Computed values

With MS2, we obtain for RuCu2Al2 (P3m1) (remark: doubtful: it includes the strain energy of another functional's geometry) an energy of formation of -0.14 eV/atom.
Calculations on Zr3SnH (Pm-3m) with DFT (LDA) yield an energy of formation of -0.59 eV/atom.
Calculations on Pd2AuIn3 (P-3m1) with DFT-PBEsol yield an energy of formation of -0.38 eV/atom.
Calculations on V3Mo2Pd (P4/mmm) with DFT-r2SCAN yield an energy of formation of -0.12 eV/atom.